Relaxed structures from a DFT study of Be on Al's site at the Sb core of the 30° Shockley partial in AlSb (F-43m)

They can include metastable forms and reference structures, such as a clean host or a free molecule. Learned potentials proposed many of the starting structures, and made any amorphous part.

The defect in the dipole's cell (Al287BeSb288, charge -2, net moment 1 μB), relaxed in r2SCAN:
576
Lattice="23.3494 -21.4254 1.0394 22.1577 21.4254 -0.9375 0 0 17.4789" pbc="T T T"
Sb 13.61 10.241 -0.401
Al 16.15 11.124 -0.262
Al 31.297 11.15 -0.326
Sb 18.725 6.678 -0.213
Sb 26.309 6.671 -0.178
Al 21.252 7.56 -0.176
Al 28.824 7.56 -0.236
Sb 21.229 10.236 -0.19
Sb 28.793 10.231 -0.239
Al 23.754 11.125 -0.183
Sb 16.181 13.809 -0.233
Al 18.72 14.695 -0.154
Al 26.28 14.695 -0.173
Al 18.783 4.001 -0.142
Al 26.381 3.998 -0.119
Sb 23.759 13.8 -0.142
Sb 18.787 17.373 -0.06
Sb 26.307 17.368 -0.089
Al 16.504 0.432 0.047
Al 24 0.433 0.035
Al 21.326 18.281 -0.031
Al 14.132 -3.101 0.298
Al 29.267 -3.118 0.252
Sb 14.032 -0.425 0.252
Sb 31.911 -7.562 0.421
Sb 34.463 -3.909 0.416
Al 11.692 -6.847 0.502
Al 34.444 -6.614 0.523
Sb 11.718 -4.224 0.515
Sb 9.142 -7.624 0.649
Al 6.659 -3.145 0.785
Al 37.025 -3.065 0.912
Sb 6.726 -0.461 0.981
Al 4.274 0.477 1.064
Sb 44.878 -0.462 1.176
Al 42.387 0.449 1.238
Sb 4.617 3.139 1.328
Sb 37.192 -0.404 1.369
Al 7.197 3.991 1.414
Sb 7.245 6.679 1.504
Al 37.578 4.081 1.619
Sb 37.62 6.742 1.659
Al 9.801 7.537 1.699
Sb 12.447 2.894 1.835
Sb 35.07 3.26 1.811
Al 32.585 7.625 1.807
Sb 32.569 10.282 1.834
Al 12.344 11.168 1.759
Al 14.91 3.959 1.945
Sb 14.9 6.652 1.863
Sb 30.093 6.681 1.94
Sb 17.425 10.235 1.934
Sb 10.585 -0.604 2.031
Al 30.155 4.005 2.005
Sb 22.526 6.673 2.016
Al 17.43 7.552 1.957
Al 25.046 7.56 2.007
Sb 25.017 10.234 1.998
Al 19.958 11.124 1.993
Al 27.535 11.125 1.955
Sb 19.977 13.803 2.033
Sb 27.534 13.796 1.992
Sb 32.738 -0.451 2.12
Sb 20.074 3.114 2.063
Sb 27.65 3.108 2.07
Al 22.591 3.998 2.078
Al 22.507 14.698 2.053
Sb 22.561 17.374 2.146
Al 25.088 18.283 2.122
Sb 25.298 -0.458 2.219
Be 12.797 0.427 2.2
Al 20.234 0.443 2.231
Al 27.808 0.435 2.181
Sb 17.739 -0.447 2.268
Sb 20.397 -18.295 2.399
Al 22.92 -17.39 2.364
Sb 22.992 -14.714 2.444
Al 22.988 -6.687 2.448
Sb 22.926 -4.014 2.374
Al 17.867 -3.117 2.393
Al 25.446 -3.129 2.38
Al 17.973 -13.801 2.507
Al 25.523 -13.825 2.457
Sb 17.976 -11.131 2.533
Sb 25.547 -11.146 2.485
Al 28.081 -10.263 2.535
Al 20.493 -10.245 2.484
Sb 20.469 -7.573 2.465
Sb 28.072 -7.583 2.501
Al 15.423 -6.691 2.541
Sb 15.371 -4.025 2.482
Sb 30.563 -4.012 2.48
Al 33.089 -3.076 2.532
Al 30.605 -6.69 2.582
Al 10.422 -3.217 2.619
Al 35.053 0.721 2.62
Sb 33.167 -11.186 2.688
Al 12.941 -10.291 2.67
Sb 12.932 -7.637 2.7
Sb 35.715 -7.557 2.74
Al 7.889 -6.732 2.849
Sb 7.91 -4.072 2.916
Al 38.264 -6.702 2.981
Al 8.255 0.417 3.03
Sb 38.323 -4.022 3.072
Al 40.887 -3.144 3.174
Sb 3.065 -0.46 3.24
Al 0.58 0.458 3.303
Sb 41.145 -0.473 3.406
Al 38.65 0.4 3.509
Sb 8.521 3.065 3.578
Sb 38.801 3.102 3.754
Al 11.118 3.88 3.9
Sb 11.082 6.596 3.904
Al 36.366 7.618 3.864
Al 33.866 4.184 4.007
Sb 33.828 6.822 3.999
Al 13.608 7.544 4.02
Sb 13.612 10.244 3.968
Al 31.311 11.152 4.04
Al 28.831 7.573 4.13
Sb 28.799 10.244 4.129
Al 16.15 11.133 4.107
Sb 16.174 13.819 4.14
Sb 16.251 3.102 4.16
Sb 31.424 3.109 4.177
Al 18.774 3.993 4.227
Al 26.381 3.999 4.248
Sb 18.721 6.672 4.155
Sb 26.318 6.674 4.189
Al 21.248 7.559 4.193
Sb 21.231 10.236 4.179
Al 23.756 11.129 4.186
Sb 23.771 13.806 4.225
Al 18.715 14.699 4.221
Al 26.295 14.705 4.193
Sb 13.841 -0.423 4.332
Al 31.517 0.413 4.329
Sb 23.87 3.109 4.273
Sb 18.774 17.376 4.322
Sb 26.35 17.381 4.274
Al 21.313 18.282 4.345
Sb 21.526 -0.452 4.414
Sb 29.017 -0.46 4.411
Al 16.366 0.426 4.398
Al 24.028 0.437 4.395
Sb 24.166 -18.289 4.542
Al 21.649 -3.123 4.548
Al 19.144 -17.397 4.601
Al 26.71 -17.392 4.559
Sb 26.784 -14.712 4.644
Al 21.733 -13.822 4.638
Sb 24.257 -7.58 4.643
Sb 19.141 -4.013 4.58
Sb 26.728 -4.023 4.588
Al 14.09 -3.068 4.635
Al 29.253 -3.123 4.63
Sb 19.213 -14.717 4.676
Al 29.33 -13.835 4.716
Sb 21.75 -11.144 4.667
Sb 29.362 -11.148 4.732
Al 24.275 -10.256 4.666
Al 16.718 -10.243 4.729
Sb 16.693 -7.576 4.716
Al 19.203 -6.683 4.65
Al 26.786 -6.698 4.672
Sb 14.213 -11.154 4.832
Al 31.904 -10.26 4.849
Sb 31.916 -7.561 4.791
Sb 34.481 -3.908 4.781
Al 11.645 -6.696 4.863
Al 34.45 -6.615 4.89
Sb 11.613 -4.024 4.861
Sb 9.14 -7.61 5.017
Al 6.72 -3.137 5.144
Sb 6.958 -0.457 5.247
Al 35.111 0.72 5.235
Al 37.065 -3.099 5.261
Al 4.442 0.45 5.371
Sb 44.822 -0.461 5.571
Al 42.325 0.449 5.645
Sb 37.424 -0.472 5.719
Sb 4.645 3.125 5.685
Al 7.217 3.979 5.756
Sb 7.255 6.67 5.858
Al 37.604 4.084 5.958
Sb 37.629 6.745 6.027
Sb 35.114 3.237 6.135
Al 9.808 7.526 6.056
Al 12.344 11.167 6.128
Sb 12.413 3.05 6.191
Sb 14.903 6.664 6.235
Al 32.579 7.639 6.21
Sb 32.566 10.295 6.218
Al 14.943 3.974 6.314
Al 30.145 4.012 6.342
Sb 30.087 6.688 6.309
Al 17.436 7.557 6.325
Sb 17.429 10.239 6.301
Al 27.533 11.121 6.326
Sb 20.073 3.113 6.429
Sb 27.642 3.109 6.439
Al 22.592 3.996 6.447
Sb 22.526 6.671 6.383
Al 25.045 7.558 6.373
Sb 25.014 10.231 6.366
Al 19.962 11.125 6.361
Sb 19.986 13.803 6.398
Sb 27.526 13.789 6.366
Al 22.515 14.7 6.418
Sb 32.956 -0.392 6.473
Sb 22.577 17.377 6.505
Al 25.106 18.29 6.478
Sb 25.267 -0.462 6.609
Sb 17.725 -0.449 6.574
Al 12.682 0.395 6.599
Al 20.226 0.441 6.568
Al 27.765 0.436 6.581
Al 22.912 -17.391 6.737
Sb 22.919 -4.015 6.749
Al 17.858 -3.116 6.75
Sb 20.384 -18.295 6.773
Sb 22.989 -14.713 6.816
Al 25.52 -13.82 6.828
Sb 20.465 -7.571 6.84
Al 22.985 -6.688 6.822
Sb 15.355 -4.009 6.814
Sb 30.588 -3.99 6.844
Al 25.439 -3.131 6.753
Al 17.978 -13.796 6.875
Sb 17.977 -11.127 6.907
Sb 25.549 -11.141 6.854
Al 28.085 -10.257 6.905
Al 20.493 -10.243 6.857
Sb 28.082 -7.575 6.871
Al 15.415 -6.679 6.894
Al 30.618 -6.675 6.949
Al 33.12 -3.042 6.89
Al 12.935 -10.273 7.016
Sb 12.92 -7.616 7.013
Sb 33.17 -11.194 7.055
Sb 35.711 -7.557 7.113
Al 10.396 -3.23 7.128
Al 7.879 -6.739 7.225
Sb 7.886 -4.084 7.315
Al 38.258 -6.699 7.362
Sb 38.306 -4.016 7.469
Sb 3.135 -0.452 7.54
Al 8.073 0.447 7.547
Al 40.867 -3.134 7.556
Sb 10.445 -0.638 7.553
Al 0.638 0.455 7.626
Sb 41.055 -0.456 7.825
Al 38.551 0.475 7.966
Sb 8.478 3.09 7.965
Sb 38.785 3.15 8.137
Al 36.363 7.622 8.229
Al 11.074 3.894 8.314
Al 33.865 4.062 8.349
Sb 11.071 6.605 8.284
Sb 13.612 10.244 8.338
Sb 33.852 6.733 8.355
Al 13.604 7.544 8.393
Al 31.296 11.159 8.413
Sb 16.266 3.105 8.537
Sb 31.389 3.136 8.535
Sb 18.726 6.68 8.525
Al 28.823 7.562 8.503
Sb 21.231 10.238 8.549
Sb 28.793 10.233 8.501
Al 16.153 11.127 8.476
Sb 16.183 13.811 8.506
Al 31.602 0.473 8.616
Sb 23.866 3.106 8.645
Al 18.784 4.003 8.596
Al 26.379 3.998 8.62
Sb 26.309 6.671 8.561
Al 21.253 7.562 8.562
Al 23.756 11.128 8.556
Sb 23.764 13.804 8.597
Al 18.724 14.697 8.585
Al 26.284 14.702 8.564
Sb 26.324 17.377 8.649
Sb 29.094 -0.451 8.745
Sb 18.793 17.375 8.679
Al 21.334 18.283 8.706
Sb 14.042 -0.464 8.81
Sb 21.477 -0.451 8.787
Al 16.514 0.436 8.774
Al 23.987 0.433 8.774
Sb 24.18 -18.291 8.902
Al 26.723 -17.396 8.915
Sb 19.121 -4.009 8.948
Al 21.633 -3.122 8.918
Al 19.146 -17.391 8.978
Sb 19.213 -14.712 9.048
Sb 26.791 -14.716 9.005
Al 21.734 -13.82 9.009
Sb 21.754 -11.143 9.037
Al 24.279 -10.254 9.036
Sb 24.264 -7.577 9.011
Al 19.188 -6.68 9.02
Al 26.793 -6.692 9.039
Sb 26.738 -4.016 8.954
Al 14.111 -3.136 9.016
Al 29.267 -3.119 8.992
Al 29.338 -13.846 9.076
Sb 29.364 -11.156 9.098
Al 16.705 -10.239 9.097
Sb 16.672 -7.567 9.082
Sb 14.192 -11.135 9.197
Al 31.904 -10.265 9.215
Sb 31.913 -7.566 9.16
Al 11.682 -6.807 9.241
Sb 11.674 -4.181 9.246
Sb 34.464 -3.91 9.156
Al 34.444 -6.616 9.263
Sb 9.14 -7.614 9.388
Al 6.678 -3.123 9.525
Al 37.025 -3.066 9.651
Sb 6.769 -0.439 9.714
Al 4.305 0.467 9.786
Sb 44.897 -0.461 9.91
Al 42.4 0.448 9.975
Sb 37.193 -0.405 10.109
Sb 4.619 3.134 10.065
Al 7.195 3.991 10.144
Sb 7.245 6.679 10.239
Al 37.578 4.082 10.357
Sb 37.62 6.744 10.396
Al 9.799 7.533 10.437
Sb 35.07 3.261 10.55
Al 32.585 7.627 10.545
Al 12.345 11.166 10.499
Sb 12.43 3.053 10.569
Sb 14.906 6.671 10.605
Sb 32.568 10.286 10.572
Al 14.953 3.985 10.687
Al 30.155 4.006 10.744
Sb 30.093 6.682 10.679
Al 17.44 7.561 10.696
Al 25.043 7.558 10.747
Sb 17.428 10.242 10.674
Sb 25.013 10.231 10.737
Al 19.961 11.128 10.732
Al 27.531 11.121 10.694
Sb 27.526 13.79 10.733
Sb 20.069 3.112 10.803
Sb 27.65 3.108 10.808
Al 22.589 3.996 10.819
Sb 22.523 6.671 10.755
Sb 19.98 13.806 10.772
Al 22.51 14.7 10.791
Sb 10.367 -0.651 10.877
Sb 32.739 -0.452 10.858
Al 27.804 0.435 10.919
Sb 22.567 17.377 10.885
Al 25.095 18.286 10.859
Sb 25.293 -0.458 10.956
Sb 17.715 -0.448 11.014
Al 12.753 0.408 10.988
Al 20.219 0.441 10.973
Sb 20.402 -18.296 11.137
Al 22.925 -17.393 11.101
Sb 22.922 -4.013 11.11
Al 17.859 -3.119 11.135
Al 25.443 -3.129 11.118
Sb 22.995 -14.716 11.182
Al 17.972 -13.797 11.245
Al 25.527 -13.827 11.194
Sb 25.549 -11.148 11.223
Al 20.492 -10.244 11.222
Sb 20.466 -7.572 11.201
Sb 28.073 -7.586 11.24
Al 22.986 -6.686 11.186
Sb 15.357 -4.016 11.218
Sb 30.564 -4.014 11.219
Sb 17.974 -11.126 11.27
Al 28.084 -10.266 11.271
Al 15.413 -6.686 11.281
Al 30.607 -6.693 11.32
Al 33.089 -3.077 11.271
Sb 33.168 -11.189 11.428
Al 12.935 -10.273 11.41
Sb 12.917 -7.615 11.442
Al 10.398 -3.222 11.404
Al 35.053 0.721 11.358
Sb 35.716 -7.558 11.48
Al 7.879 -6.739 11.591
Al 38.265 -6.702 11.72
Sb 7.893 -4.083 11.666
Sb 38.325 -4.022 11.811
Al 40.889 -3.144 11.911
Al 8.188 0.431 11.877
Sb 3.09 -0.456 11.976
Al 0.599 0.455 12.04
Sb 41.15 -0.473 12.141
Al 38.654 0.4 12.245
Sb 8.493 3.083 12.332
Sb 38.802 3.101 12.491
Al 36.366 7.618 12.6
Al 11.078 3.891 12.693
Al 33.867 4.183 12.745
Sb 11.074 6.604 12.657
Sb 33.828 6.822 12.736
Sb 13.611 10.243 12.71
Al 13.606 7.543 12.768
Al 16.149 11.132 12.848
Al 31.31 11.147 12.78
Sb 16.249 3.103 12.914
Sb 31.424 3.109 12.915
Sb 18.72 6.671 12.897
Sb 26.317 6.672 12.929
Al 21.248 7.557 12.934
Al 28.83 7.571 12.869
Sb 21.229 10.234 12.919
Sb 28.798 10.241 12.868
Al 23.754 11.126 12.926
Sb 16.174 13.819 12.88
Al 26.29 14.701 12.934
Sb 23.87 3.107 13.012
Al 18.778 3.993 12.971
Al 26.38 3.997 12.987
Sb 23.767 13.803 12.965
Al 18.715 14.699 12.96
Sb 26.339 17.378 13.02
Sb 29.017 -0.461 13.147
Al 24.025 0.436 13.132
Al 31.517 0.413 13.067
Sb 18.774 17.376 13.061
Al 21.313 18.282 13.082
Sb 21.521 -0.453 13.152
Al 16.405 0.434 13.183
Sb 24.169 -18.291 13.281
Al 19.146 -17.398 13.338
Al 26.712 -17.393 13.296
Sb 19.141 -4.015 13.316
Sb 26.728 -4.024 13.325
Al 21.649 -3.123 13.286
Sb 13.888 -0.464 13.291
Sb 19.214 -14.717 13.412
Sb 26.786 -14.713 13.383
Al 21.735 -13.823 13.375
Sb 21.751 -11.145 13.404
Al 24.276 -10.257 13.403
Sb 24.258 -7.581 13.38
Al 19.203 -6.685 13.388
Al 26.787 -6.699 13.409
Al 14.094 -3.13 13.411
Al 29.253 -3.124 13.368
Al 29.331 -13.835 13.454
Sb 29.362 -11.148 13.471
Al 16.717 -10.24 13.467
Sb 16.689 -7.572 13.454
Sb 31.917 -7.563 13.53
Sb 34.482 -3.908 13.52
Sb 14.212 -11.153 13.564
Al 31.905 -10.263 13.59
Al 11.639 -6.697 13.627
Al 34.451 -6.616 13.629
Sb 11.596 -4.02 13.644
Sb 9.136 -7.616 13.756
Al 6.708 -3.15 13.893
Al 37.065 -3.099 13.999
Al 35.111 0.72 13.973
Sb 6.91 -0.469 14.057
Al 4.41 0.454 14.149
Sb 44.826 -0.46 14.305
Al 42.328 0.449 14.381
Sb 4.637 3.129 14.432
Sb 37.425 -0.472 14.456
Al 7.205 3.997 14.51
Sb 7.25 6.682 14.605
Al 37.605 4.083 14.694
Sb 37.629 6.743 14.762
Al 9.805 7.528 14.813
Sb 35.114 3.237 14.873
Al 32.579 7.635 14.949
Al 12.343 11.167 14.87
Sb 12.392 3.03 14.966
Sb 14.894 6.653 14.98
Sb 30.087 6.686 15.049
Sb 17.424 10.233 15.041
Sb 32.567 10.29 14.958
Al 14.933 3.961 15.072
Al 30.145 4.011 15.081
Sb 22.525 6.67 15.124
Al 17.429 7.55 15.067
Al 25.045 7.556 15.113
Sb 25.012 10.229 15.106
Al 19.958 11.121 15.101
Al 27.531 11.115 15.065
Sb 19.981 13.799 15.138
Sb 27.52 13.783 15.107
Sb 32.956 -0.392 15.211
Sb 20.076 3.112 15.172
Sb 27.642 3.108 15.178
Al 22.594 3.996 15.187
Al 22.51 14.697 15.158
Sb 22.567 17.374 15.246
Al 25.093 18.287 15.221
Sb 17.747 -0.455 15.343
Sb 25.269 -0.463 15.344
Al 20.243 0.441 15.319
Al 27.767 0.435 15.318
Sb 20.385 -18.295 15.511
Al 22.912 -17.391 15.475
Sb 22.922 -4.017 15.485
Al 17.87 -3.124 15.493
Al 25.44 -3.132 15.491
Sb 22.989 -14.713 15.554
Al 17.979 -13.798 15.611
Al 25.52 -13.82 15.566
Sb 17.978 -11.129 15.642
Sb 25.549 -11.141 15.592
Al 28.085 -10.257 15.644
Al 20.495 -10.245 15.594
Sb 20.467 -7.574 15.576
Sb 28.082 -7.575 15.609
Al 15.423 -6.689 15.646
Al 22.986 -6.689 15.559
Sb 15.37 -4.019 15.586
Sb 30.588 -3.99 15.582
Al 33.12 -3.042 15.628
Al 12.683 0.403 15.559
Al 30.618 -6.675 15.687
Sb 33.169 -11.193 15.8
Al 12.94 -10.289 15.755
Sb 12.931 -7.636 15.754
Sb 35.711 -7.557 15.853
Al 10.387 -3.267 15.938
Al 7.876 -6.758 15.966
Al 38.258 -6.699 16.102
Sb 7.873 -4.103 16.061
Sb 38.305 -4.016 16.209
Al 40.866 -3.134 16.294
Sb 3.105 -0.454 16.303
Al 8.009 0.472 16.335
Al 0.616 0.457 16.375
Sb 10.379 -0.66 16.563
Sb 41.053 -0.456 16.56
Al 38.549 0.476 16.703
Sb 8.48 3.105 16.711
Sb 38.784 3.15 16.876
Sb 11.069 6.591 17.034
Al 36.365 7.613 16.967
Al 11.099 3.874 17.126
Al 33.865 4.059 17.089
Sb 33.853 6.73 17.095
Al 13.598 7.54 17.141
Sb 16.267 3.103 17.284
Sb 31.389 3.135 17.274
Al 31.602 0.472 17.355
Sb 23.869 3.106 17.385
Sb 21.495 -0.453 17.53
Sb 29.094 -0.451 17.484
Sb 24.173 -18.289 17.644
Al 19.145 -17.391 17.717
Al 26.715 -17.392 17.659
Sb 26.787 -14.713 17.747
Al 21.733 -13.82 17.748
Sb 19.133 -4.014 17.69
Sb 26.738 -4.016 17.693
Al 21.642 -3.124 17.657
Sb 19.212 -14.712 17.786
Al 29.333 -13.841 17.824
Sb 29.361 -11.152 17.841
Sb 21.754 -11.143 17.775
Al 24.279 -10.254 17.775
Al 16.71 -10.249 17.837
Sb 16.683 -7.58 17.826
Sb 24.264 -7.577 17.75
Al 19.196 -6.685 17.76
Al 26.793 -6.692 17.778
Sb 14.197 -11.148 17.935
Al 31.902 -10.261 17.957
